DFT results

When Na$_2$SrS$_2$ [P$\bar{3}$m1, trigonal] is calculated with WC, the formation energy from the elements is -1.62 eV atom⁻¹. We ran HSE06 on HgSiAsH [P3m1, trigonal] and found that its computed band gap is 1.89 eV. We ran SOGGA on In4P2AsSb [P3m1] and found that its lowest optical-branch frequency at the BZ center (negative for an imaginary mode) is 27.36 cm^-1. We ran LDA on Cd2STe [P-4m2] (+2.4% uniaxial strain along [100]) and found that its computed band gap is 0.36 eV. We ran MACE-MPA-0 (machine-learned potential) on Ag$_2$ZnGeTe$_4$ [I$\bar{4}$, tetragonal] and found that its arithmetic mean of the Voigt and Reuss shear moduli is 12.65 GPa, its E$_{VRH}$ is 34.02 GPa, its elastic stiffness c11 is 48.56 GPa, its elastic stiffness c12 is 31.73 GPa, its elastic stiffness c13 is 31.26 GPa and its elastic stiffness c33 is 43.11 GPa. We ran HISS on TiMoSSe$_3$ [P3m1, trigonal] (+0.8% biaxial strain in the (0001) plane) (remark: doubtful) and found that its computed band gap is 0.26 eV. We ran r2SCAN on Mg4CdO5 [C2/m] (remark: doubtful) and found that its hole effective mass m$_h$* harmonically averaged over directions is 2.040 m0. When K$_2$AuCuS$_2$ [C2/m, monoclinic] is calculated with PBEsol, the arithmetic mean of the Voigt and Reuss shear moduli is 7.42 GPa, the E$_{VRH}$ is 19.72 GPa, the isotropic Poisson ratio (VRH) is 0.329, the aggregate compressional wave velocity V$_P$ is 2.732 km s⁻¹ and the polycrystalline transverse sound velocity is 1.379 km s⁻¹.